- α-aluminium oxide (R-3c), Zn–Mg defect pair (ZnAl–MgAl), charge +1, spin 3/2, about C1 symmetry, nucleus: Al with 6 O at 1.83 to 1.99 Å, 6.6 Å from the atom with the most spin: PBEsol on HSE06 geometries (remark: the isotropic part lacks core polarization) isotropic component of the aluminum-27 hyperfine interaction -5.73 MHz, ²⁷Al anisotropic hyperfine constant b (A∥ = a + 2b) 0.25 MHz
- wurtzite aluminum nitride, Zr–Hf defect pair (ZrAl–HfAl), charge -1, spin 1/2, about Cs symmetry, nucleus: Al with 4 N at 1.80 to 1.92 Å, 3.22 Å from the atom with the most spin, mean of 2 alike: PBEsol on HSE06 geometries (remark: the isotropic part lacks core polarization) isotropic component of the aluminum-27 hyperfine interaction 24.6 MHz, ²⁷Al anisotropic hyperfine constant b (A∥ = a + 2b) 1.39 MHz